First-principles data

- orthorhombic Ni4AlGe in Pmc2_1: r²SCAN real part of the relative permittivity at 633 nm -6.3, imaginary permittivity ε″ at 633 nm 17
- orthorhombic YFe2Al in Pmma: r²SCAN reflectivity (450 nm) 52 %, reflectivity (550 nm) 52 %, reflectivity (633 nm) 53 %, reflectivity (650 nm) 54 %